Simulation summary

Calculations on AlInAuCa (No. 38) with r2SCAN yield an unscreened Drude plasma energy of 4.46 eV, a minimum unscreened ħω_p over polarizations of 3.89 eV, a ħω of the lowest plasmon of 12.29 eV, a −ε1/ε2 at 633 nm of 0.04, a solar absorptivity of the opaque material of 41 % and a visible light transmittance of a 10 nm film of 20 %.